DFT results

RuO4 adsorbate on a clean GaN(10-10) substrate, coverage 1.01 per nm², reacted: split into RuO3 (on Ga and N) and O (on Ga), 1 Ru-O bond opened; RPBE-D3//r2SCAN+rVV10 (remark: not checked against measurements; other products may be lower); adsorption energy with surface reaction, referenced to the gas-phase molecule (exothermic negative) -1.60 eV
TaCl5 + bare wurtzite ZnO(10-10) system, coverage 0.75 per nm², reacted: split into TaCl3 (on O and Zn) and 2 × Cl (on Zn), 2 Ta-Cl bonds opened; HSE06-D3//r2SCAN+rVV10 (remark: not checked against measurements; other products may be lower); adsorption energy with surface reaction, referenced to the gas-phase molecule (exothermic negative) -4.33 eV
OH on GaAs(100)-(2×2) whose top layer is As dimers, each capped by one H, coverage 0.78 per nm², reacted: OH2 (with H from the surface, unbound); rev-vdW-DF2//r2SCAN+rVV10 (remark: not checked against measurements; other products may be lower); adsorption energy with surface reaction, referenced to the gas-phase molecule (exothermic negative) -2.66 eV
NH2 adsorption on Si(100)-2×1 with a single Br on each atom of every dimer, coverage 0.85 per nm², reacted: its N on 2 Si, inserted into a surface bond, and in the surface 1 Si-Si bond opened; rev-vdW-DF2//r2SCAN+rVV10 (remark: not checked against measurements; electrons probably enter the slab's conduction band, so it's sensitive to the cell and method; other products may be lower); adsorption energy with surface reaction, referenced to the gas-phase molecule (exothermic negative) -2.20 eV
Si2H6 adsorbed on hydroxylated bixbyite In2O3(111), with 3.4 bridging OH per nm², coverage 0.56 per nm², reacted: split into 2 × SiH3 (on O), 1 Si-Si bond opened; r2SCAN+rVV10 (remark: not checked against measurements; electrons probably enter the slab's conduction band, so it's sensitive to the cell and method; other products may be lower); adsorption energy with surface reaction, referenced to the gas-phase molecule (exothermic negative) -2.31 eV
C2H4 adsorbed on germanium (100)-(2×1) with one OH and one H on every dimer, the OH groups lined up on the same side of the row, coverage 0.78 per nm², reacted: 2 of its C on 1 Ge, inserted into a surface bond, and in the surface 1 Ge-Ge bond opened; rev-vdW-DF2//r2SCAN+rVV10 (remark: not checked against measurements; other products may be lower); adsorption energy with surface reaction, referenced to the gas-phase molecule (exothermic negative) -0.81 eV
SiMe3Cl adsorbed on bare anatase TiO2(001), coverage 0.78 per nm², reacted: split into SiC3H9 (on O) and Cl (on Ti), 1 Si-Cl bond opened; ωB97M-V//r2SCAN+rVV10 (remark: not checked against measurements; the real surface's reconstruction is left out; the surface is metastable, as it has a lower form; other products may be lower); adsorption energy with surface reaction, referenced to the gas-phase molecule (exothermic negative) -2.38 eV
Zr(NEtMe)4 adsorbed on β-Si3N4(0001) with 6.0 OH and 6.0 NH per nm², coverage 0.67 per nm², reacted: ZrC12H33N4 (with H from the surface, on O); ωB97M-V//r2SCAN+rVV10 (remark: not checked against measurements; the surface is metastable, as it has a lower form; other products may be lower); adsorption energy with surface reaction, referenced to the gas-phase molecule (exothermic negative) -2.13 eV
SOCl2 adsorbed on the clean m-HfO2(-111) surface, coverage 0.76 per nm², reacted: split into SOCl (on Hf and O) and Cl (on Hf), 1 S-Cl bond opened; RPBE-D3//r2SCAN+rVV10 (remark: not checked against measurements; other products may be lower); adsorption energy with surface reaction, referenced to the gas-phase molecule (exothermic negative) -2.20 eV
SiHCl3 adsorbed at the bare TiN(111) surface terminated by Ti atoms, coverage 1.08 per nm², reacted: split into SiH (on Ti) and 3 × Cl (on Ti), 3 Si-Cl bonds opened; vdW-DF2 (remark: the same calculation in r2SCAN+rVV10 missed its lab check; other products may be lower); adsorption energy with surface reaction, referenced to the gas-phase molecule (exothermic negative) -7.51 eV
Si2H6 adsorption on Si0.5Ge0.5(100), each dimer OH-terminated at Si and H-terminated at Ge, in an alternating (zigzag) arrangement along the row, coverage 0.82 per nm², reacted: split into SiH3 (on Si) and SiOH4 (with OH from the surface, unbound), 1 Si-Si bond opened; RPBE-D3//r2SCAN+rVV10 (remark: not checked against measurements; one random arrangement of the alloy; other products may be lower); adsorption energy with surface reaction, referenced to the gas-phase molecule (exothermic negative) -0.77 eV
F2 adsorbed on single-layer WS2 without a substrate, coverage 0.72 per nm², reacted: split into 2 × F (on S), 1 F-F bond opened; rev-vdW-DF2//r2SCAN+rVV10 (remark: not checked against measurements; other products may be lower); adsorption energy with surface reaction, referenced to the gas-phase molecule (exothermic negative) -1.66 eV
CH2 adsorbed on α-cristobalite SiO2(101) with 2.4 OSiMe3 and 2.4 OH per nm², coverage 0.61 per nm², reacted: C2H5 (with CH3 from the surface, on Si); ωB97M-V//r2SCAN+rVV10 (remark: not checked against measurements; one of several forms of this termination; other products may be lower); adsorption energy with surface reaction, referenced to the gas-phase molecule (exothermic negative) -4.50 eV
O2 adsorbed on bare Ni(100), coverage 1.04 per nm², reacted: split into 2 × O (on Ni), 1 O-O bond opened; rev-vdW-DF2 (remark: the same calculation in r2SCAN+rVV10 missed its lab check; other products may be lower); adsorption energy with surface reaction, referenced to the gas-phase molecule (exothermic negative) -5.58 eV
acetic acid adsorbed on bare diamond(100), with symmetric dimers (2×1), coverage 0.99 per nm², reacted: split into C2H3O2 (on C) and H (on C), 1 O-H bond opened; ωB97M-V//r2SCAN+rVV10 (remark: the same calculation in r2SCAN+rVV10 missed its lab check; other products may be lower); adsorption energy with surface reaction, referenced to the gas-phase molecule (exothermic negative) -4.70 eV
BF3 adsorbate on a clean AlN(10-10) substrate, coverage 1.08 per nm², reacted: split into BF2 (on Al and N) and F (on Al), 1 B-F bond opened; rev-vdW-DF2//r2SCAN+rVV10 (remark: not checked against measurements; other products may be lower); adsorption energy with surface reaction, referenced to the gas-phase molecule (exothermic negative) -3.27 eV